Computed values

Crystal; Space group; Case; Functional; Remark; Result
trigonal Bi2 Ge1 Sb2 Se7; P3m1, no. 156; -; PBE0@PBE; doubtful: the step to a band edge, which was taken from another method's bands, may not hold here; calculated band gap 0.74 eV
tetragonal ordered Hf0.4Zr0.6O2; I4/mmm, no. 139; -; MACE-MPA-0 (machine-learned potential); -; "shear modulus (Hill average) 90.24 GPa; Young's modulus (Hill average) 240.2 GPa; elastic constant C11 354.7 GPa; elastic constant C12 268.3 GPa; elastic constant C13 87.89 GPa; elastic constant C33 536.2 GPa"
tetragonal Ba2 O9 Sr1 Ti3; P4mm, no. 99; (001) plane strained biaxially by +2.4%; DFT-PBEsol; -; calculated band gap 1.70 eV
ScCoSi; Pnma; -2.25% uniaxial strain along [100], other dimensions held; DFT-PBEsol; -; "energy relative to the unstrained cell 5.781 meV/atom; uniaxial stress, positive in tension -5.854 GPa"